- (100) SnZr$_3$N surface [Pm$\bar{3}$m]: r2SCAN (remark: on the Zr2N side of (100), with the saddle 0.49 eV below the gas) barrier to splitting gaseous H2O in r2SCAN 0.00 eV
- (010) Fe$_4$SrNaAs$_4$ surface [Cmmm]: r2SCAN (remark: on (010), with the saddle 0.42 eV below the gas) barrier to splitting gaseous H2O in r2SCAN 0.00 eV
- (110) Ni$_2$Nb$_3$Si surface [Fd$\bar{3}$m]: r2SCAN (remark: on the Ni side of (110)) barrier to splitting gaseous H2O in r2SCAN 0.00 eV
- (001) SnNa$_3$Sb$_3$ surface [Cm]: r2SCAN (remark: on the second side of (001), with the saddle 0.03 eV below the gas) barrier to splitting gaseous H2O in r2SCAN 0.00 eV
- (010) Sc$_7$As$_2$Te$_2$ surface [Imm2]: r2SCAN (remark: on the Sc side of (010)) barrier to splitting gaseous H2O in r2SCAN 0.00 eV
- Cu3AsS4 [P-43m], (110) surface: r2SCAN (remark: on the CuS side of (110), O next to Cu, H to S) barrier to splitting gaseous H2O in r2SCAN 0.82 eV, barrier to splitting adsorbed H2O in r2SCAN 1.33 eV, transition-state energy for splitting H2O in r2SCAN 0.823 eV, energy of H2O's fragments side by side in r2SCAN 0.76 eV
- (110) In$_6$Ni$_4$Dy surface [I$\bar{4}$2m]: r2SCAN (remark: on the DyNi2In2 side of (110), with the saddle 0.62 eV below the gas) barrier to splitting gaseous H2O in r2SCAN 0.00 eV
- (001) Hf$_{11}$N$_{12}$ surface [P$\bar{1}$]: r2SCAN (remark: on (001), with the saddle 0.60 eV below the gas) barrier to splitting gaseous H2O in r2SCAN 0.00 eV
- (100) CuBiOTe surface [P4/nmm]: r2SCAN (remark: on (100), with the saddle 0.15 eV below the gas) barrier to splitting gaseous H2O in r2SCAN 0.00 eV